Computed values

SiO2 on pseudomorphic Si0.75Ge0.25(001) with the in-plane lattice constant of Si, Si dangling bond (backed by two Si and one Ge, a model of the Pb1 centre) with added OH near the interface, 1.0 Å into the Si0.75Ge0.25 from interface 1 by HSE06 (remark: one site in one model; shallow levels aren't counted; a lower structure may be missing) => thermodynamically stable charge state for all Fermi levels in the Si0.75Ge0.25 gap 0.00 e
B on Si's site near the interface of HfO2/SiO2 on Si0.75Ge0.25(001) strained to Si, 3.1 Å into the Si0.75Ge0.25 from interface 1, the upper (001) face of Si0.75Ge0.25 against SiO2 by r²SCAN (remark: one site in one model; shallow levels aren't counted) => thermodynamically stable charge state for all Fermi levels in the Si0.75Ge0.25 gap -1 e